Simulation summary

Ag₅In (space group P6̄2m), Pb_{In} defect, sublattice concentration 1/6 by BLYP -> DOS within ~0.4 eV of EF 0.283 states/eV per atom
NiCu₅Al₄ (space group P3m1), Si_{Al} defect (site 1 of 4), x_Si = 25% by r2SCAN meta-GGA -> DOS within ~0.4 eV of EF 0.402 states/eV per atom, spin polarization around the Fermi energy -23.22 %
Ba2AuAg3Sn4 (space group P-4m2) by HSE06 hybrid DFT -> DOS within ~0.4 eV of EF 0.416 states/eV per atom
A15 Nb₃Ge, Sb_{Nb} defect, sublattice concentration 1/24 by HSE06 hybrid DFT -> DOS within ~0.4 eV of EF 0.623 states/eV per atom
EuMg₂SiGe (space group Cmcm) by DFT (PBEsol) -> DOS within ~0.4 eV of EF 1.296 states/eV per atom, spin polarization around the Fermi energy 71.56 %, highest spin magnetic moment among all atomic sites 6.551 μ_B, ΔE_mix vs. I4/mmm EuMg₂Ge₂ and I4/mmm EuMg₂Si₂ 2.385 meV/atom
Pd₃Te₂ (space group R32) by r2SCAN meta-GGA -> DOS within ~0.4 eV of EF 0.368 states/eV per atom
TaIr (space group Pmma) by HSE06 hybrid DFT -> DOS within ~0.4 eV of EF 0.606 states/eV per atom
BaNi₂Al₉ (space group P6/mmm), Zn_{Al} defect (2-fold site), sublattice concentration 1/18 by r2SCAN meta-GGA -> DOS within ~0.4 eV of EF 0.289 states/eV per atom
MgRh₂ (space group Fd3̄m), Ba_{Mg} defect, sublattice concentration 1/8 by DFT (PBEsol) -> DOS within ~0.4 eV of EF 0.970 states/eV per atom
Zr₃AlSe (space group Cmcm) by HSE12s -> DOS within ~0.4 eV of EF 0.451 states/eV per atom
Co₃Al (space group Fm3̄m), Ir_{Co} defect (next to 4 Al and 4 Co), sublattice concentration 1/24 by DFT (PBEsol) -> DOS within ~0.4 eV of EF 1.165 states/eV per atom, spin polarization around the Fermi energy -64.36 %, total spin magnetic moment of the cell 31.31 μ_B, highest spin magnetic moment among all atomic sites 1.718 μ_B
Co₃Pt₂NiSi₃ (space group P3m1), Ga_{Si} defect (next to 7 Co and 1 Pt), sublattice concentration 1/12 by DFT (PBEsol) -> DOS within ~0.4 eV of EF 0.851 states/eV per atom